Computed values

Q: What does HSE06 (partly with r2SCAN force constants) + T-matrix give for Ru on Si's site in 3C-SiC (F-43m) (neutral) (remark: not checked against measurements; from a small supercell, whose images affect the defect strongly)?
A: The lowest resonant phonon-scattering frequency (sharp or broad, from the scattering phase shifts) is 4.5 THz.

Task: estimate the PBEsol (partly with r2SCAN force constants) + T-matrix result for interstitial Fe in rutile SnO2 (P42/mnm) (charge +3, 5 unpaired electrons) (remark: not checked against measurements; the defect's scattering is probably a little low; a charged defect's resonance can depend on the cell's size; leaves out scattering by the defect's spin or reorientation; rough, as an atom is too loosely held to be harmonic).
Answer: lowest resonant phonon-scattering frequency (sharp or broad, from the scattering phase shifts) 1.1 THz

Task: estimate the r2SCAN + T-matrix result for interstitial F in α-Al2O3 (R-3c) (charge -1) (remark: not checked against measurements; the defect's scattering is probably a little low; a charged defect's resonance can depend on the cell's size).
Answer: lowest resonant phonon-scattering frequency (sharp or broad, from the scattering phase shifts) 5.4 THz

Q: What does r2SCAN + T-matrix give for a Ge-for-Si substitution in beta-Si3N4 (neutral) (remark: not checked against measurements; this method makes the pure crystal's conductivity far too high)?
A: The lowest resonant phonon-scattering frequency (sharp or broad, from the scattering phase shifts) is 9.1 THz.

Q: What does PBEsol (partly with r2SCAN force constants) + T-matrix give for As in an interstitial position in zinc-blende BP (F-43m, #216) (charge +1) (remark: not checked against measurements; from a small supercell, whose images affect the defect strongly)?
A: The lowest resonant phonon-scattering frequency (sharp or broad, from the scattering phase shifts) is 3.2 THz.

Q: What does PBEsol (partly with r2SCAN force constants) + T-matrix give for S on N's site in wurtzite AlN (P63mc) (charge +1) (remark: not checked against measurements; the defect's scattering is probably a little low; a charged defect's resonance can depend on the cell's size)?
A: The lowest resonant phonon-scattering frequency (sharp or broad, from the scattering phase shifts) is 4.9 THz.

Task: estimate the PBEsol (partly with r2SCAN force constants) + T-matrix result for Er on Ga's site in ZnInGaO4 (R3m) (ordered model, neutral) (remark: not checked against measurements; the real, disordered material conducts heat much less well).
Answer: lowest resonant phonon-scattering frequency (sharp or broad, from the scattering phase shifts) 2.4 THz